At the DFT (r2SCAN) level, TaV7 in I4/mmm shows a calculated E_gap of 0.0 eV.
At the DFT-PBEsol level, LaBi in Pm-3m shows an E_form of -0.9 eV per atom. Experiment gives LaBi (NaCl type, Fm-3m) a formation enthalpy of -53 kcal/mol.